Compound  Symmetry  Case  Theory  Remark  Result
amorphous Al2O3 on amorphous Si3N4  -  Al atom (bonded to 3 O at 1.77 to 1.89 Å and 1 N at 1.83 Å; 0.4 Å into the amorphous Al2O3 from the interface) in a stack  r2SCAN ΔSCF on HSE06 geometries  atoms' shifts narrowly missed their lab check; one small model of the interface; the frozen core made Al's shifts 12% off in test molecules  ΔBE(Al 2p) vs. the amorphous Al2O3 interior mean -0.57 eV
alpha-quartz SiO2  P3221  Al on Si's site next to C on O's site, charge +1, atom: Al with 3 O at 1.67 to 1.93 Å and 1 C at 2.00 Å, part of the defect  r2SCAN ΔSCF  such values missed their lab check, which had only other elements  Al 2p core-level binding energy shift relative to substitutional Al on the Si site in charge state -1 2.73 eV; initial-state contribution to the Al 2p core-level shift relative to substitutional Al on the Si site in charge state -1 3.06 eV; final-state relaxation contribution to the Al 2p BE shift (reference: Al on the Si sublattice at charge -1) -0.33 eV
Al1 As1  -  substitutional O on the As site (OAs), charge +1, atom: Al with 1 O at 1.93 Å and 3 As at 2.45 to 2.52 Å, 1.9 Å from the defect  PBEsol ΔSCF on r2SCAN geometries  such values missed their lab check, which had only other elements  Al 2p binding energy shift with respect to the pristine bulk 1.10 eV
Si(001)/SiO2/Al2O3 stack  -  Al atom (bonded to 4 O at 1.74 to 1.79 Å; 4.3 Å into the amorphous Al2O3 from the SiO2/Al2O3 interface nearest the channel's upper face) in a stack  PBEsol ΔSCF on HSE06 geometries  atoms' shifts narrowly missed their lab check; one small model of the interface; a final state kept from drawing electrons into an empty level; the frozen core made Al's shifts 12% off in test molecules  ΔBE(Al 2p) vs. the amorphous Al2O3 interior mean -0.07 eV; ΔEB(Al 2p, initial state) relative to the amorphous Al2O3 interior mean -0.08 eV; Al 2p final-state shift vs. the mean BE inside the a-Al2O3 layer 0.01 eV
α-Al2O3  R-3c  substitutional Ga on the Al site neighboring substitutional C on the O site (GaAl–CO), charge -2, atom: Al with 3 O at 1.77 to 1.84 Å and 1 C at 1.99 Å, part of the defect  PBEsol ΔSCF on r2SCAN geometries  such values missed their lab check, which had only other elements  Al 2p binding energy shift with respect to the pristine bulk -1.38 eV
wurtzite AlN  P63mc  C on N's site next to Si on Al's site, charge 0, atom: Al with 3 N at 1.90 to 1.91 Å and 1 C at 1.93 Å, 1.9 Å from the defect  HSE06 ΔSCF on r2SCAN geometries  such values missed their lab check, which had only other elements  Al 2p binding energy shift with respect to the pristine bulk -0.60 eV
Al2O3/Al0.25Ga0.75N(0001)  -  Al atom (bonded to 4 O at 1.73 to 1.80 Å; 4.6 Å into the amorphous Al2O3 from the interface at the Ga face (0001) of Al0.25Ga0.75N) in a stack  r2SCAN ΔSCF on HSE06 geometries  atoms' shifts narrowly missed their lab check; one small model of the interface; the glass has partly ordered; the frozen core made Al's shifts 12% off in test molecules; includes this model's interface dipole  Al 2p XPS peak shift toward higher binding energy from the average position inside the Al0.25Ga0.75N 1.24 eV
a-Al2O3-coated a-InGaZn4O7  -  Al atom (bonded to 4 O at 1.79 to 2.08 Å and 1 H at 1.79 Å; bonded to the added H; 0.3 Å into the amorphous InGaZn4O7 from the interface) at an O vacancy with added 2 H (charge +2; 1.2 Å into the amorphous Al2O3 from the interface) in a stack  PBEsol ΔSCF on HSE06 geometries  atoms' shifts narrowly missed their lab check; one small model of the interface; includes a wider rearrangement of the stack; the frozen core made Al's shifts 12% off in test molecules  Al 2p binding energy shift with respect to the same atom without the defect 0.62 eV; ΔEB^initial(Al 2p) vs. the same atom without the defect 0.83 eV; ΔEB^final(Al 2p), screening term only, vs. the same atom without the defect -0.21 eV
Al2O3/GaN(0001)  -  Al atom (bonded to 4 O at 1.73 to 1.81 Å; 1.8 Å from the defect's centre; 1.5 Å into the amorphous Al2O3 from the interface at the Ga face (0001) of GaN) at an O vacancy (charge +2; 2.7 Å into the amorphous Al2O3 from the interface at the Ga face (0001) of GaN) in a stack  PBEsol ΔSCF on HSE06 geometries  atoms' shifts narrowly missed their lab check; one small model of the interface; the glass has partly ordered; includes a wider rearrangement of the stack; atoms move off their sites; the frozen core made Al's shifts 12% off in test molecules  Al 2p binding energy shift with respect to the same atom without the defect 0.23 eV; ΔEB^initial(Al 2p) vs. the same atom without the defect 0.27 eV; ΔEB^final(Al 2p), screening term only, vs. the same atom without the defect -0.04 eV
TiN(001)/a-Al2O3/TiN(001) stack with 5.2 extra O atoms per nm²  -  Al atom (bonded to 4 O at 1.72 to 1.92 Å; 2.7 Å from the defect's centre; 5.3 Å into the amorphous Al2O3 from the electrode's outer plane) at an O vacancy (3.8 Å into the amorphous Al2O3 from the electrode's outer plane) in a stack  r2SCAN ΔSCF  atoms' shifts narrowly missed their lab check; one small model of the interface; the stack has a lower, rebuilt form; the frozen core made Al's shifts 12% off in test molecules  Al 2p binding energy shift with respect to the same atom without the defect 0.62 eV
amorphous HfO2 capacitor with Ti3AlC(001) electrodes  -  Al atom (bonded to 7 Ti at 2.64 to 2.84 Å, 1 Al at 2.83 Å and 1 Hf at 3.12 Å; bonded to the added Al; in the electrode's outer plane) at Al on Ti's site (in the electrode's outer plane) in a stack  PBEsol ΔSCF on r2SCAN geometries  atoms' shifts narrowly missed their lab check; one small model of the interface; the stack's own moments are left out; the frozen core made Al's shifts 12% off in test molecules  EB(Al 2p) − mean EB(Al 2p, defect-free electrode interior) -0.41 eV; initial-state contribution to the Al 2p core-level shift relative to the mean line position inside the electrode without the defect -0.32 eV; screening term of ΔBE(Al 2p) vs. avg. BE inside the electrode without the defect -0.09 eV
Al0.5Ga0.5N grown pseudomorphically on GaN(0001)  -  Al atom (bonded to 4 N at 1.90 to 1.91 Å; 1.0 Å into the Al0.5Ga0.5N from the interface at the N face (000-1) of GaN) in a stack  r2SCAN ΔSCF on HSE06 geometries  atoms' shifts narrowly missed their lab check; one small model of the interface; the alloy is an ordered stand-in; the frozen core made Al's shifts 12% off in test molecules  Al 2p XPS peak shift toward higher binding energy from the average position inside the Al0.5Ga0.5N -0.10 eV
a-Al2O3/1L-WSe2 heterostructure  -  Al atom (bonded to 5 O at 1.69 to 2.02 Å; 2.4 Å into the amorphous Al2O3 from the interface) in a stack  PBEsol ΔSCF on HSE06+D3(BJ) geometries  atoms' shifts narrowly missed their lab check; one small model of the interface; the frozen core made Al's shifts 12% off in test molecules  ΔBE(Al 2p) vs. the amorphous Al2O3 interior mean -0.63 eV; ΔEB(Al 2p, initial state) relative to the amorphous Al2O3 interior mean -0.57 eV; Al 2p final-state shift vs. the mean BE inside the a-Al2O3 layer -0.06 eV
Al0.25Ga0.75N grown pseudomorphically on GaN(0001)  -  Al atom (bonded to 4 N at 1.89 to 1.91 Å; 3.4 Å from the defect's centre; 4.2 Å into the Al0.25Ga0.75N from the interface at the Ga face (0001) of GaN) at interstitial H (charge +1; 5.4 Å into the Al0.25Ga0.75N from the interface at the Ga face (0001) of GaN) in a stack  PBEsol ΔSCF on HSE06 geometries  atoms' shifts narrowly missed their lab check; one small model of the interface; the alloy is an ordered stand-in; the frozen core made Al's shifts 12% off in test molecules  Al 2p binding energy shift with respect to the same atom without the defect 0.35 eV; ΔEB^initial(Al 2p) vs. the same atom without the defect 0.34 eV; ΔEB^final(Al 2p), screening term only, vs. the same atom without the defect 0.01 eV
amorphous Al2O3 on amorphous InGaZnO4  -  Al atom (bonded to 3 O at 1.72 to 1.77 Å and 1 N at 1.87 Å; bonded to the added N; 0.5 Å into the amorphous Al2O3 from the interface) at an O vacancy with added NH (charge +2; 1.4 Å into the amorphous InGaZnO4 from the interface) in a stack  r2SCAN ΔSCF on HSE06 geometries  atoms' shifts narrowly missed their lab check; one small model of the interface; includes a wider rearrangement of the stack; the passivant doesn't stay bonded at the defect; the frozen core made Al's shifts 12% off in test molecules  Al 2p binding energy shift with respect to the same atom without the defect 0.57 eV
SnO(001) capped with amorphous Al2O3  -  Al atom (bonded to 5 O at 1.81 to 2.12 Å; 3.0 Å into the amorphous Al2O3 from the interface) in a stack  HSE06 ΔSCF on HSE06+D3(BJ) geometries  atoms' shifts narrowly missed their lab check; one small model of the interface; the frozen core made Al's shifts 12% off in test molecules  ΔBE(Al 2p) vs. the amorphous Al2O3 interior mean -0.01 eV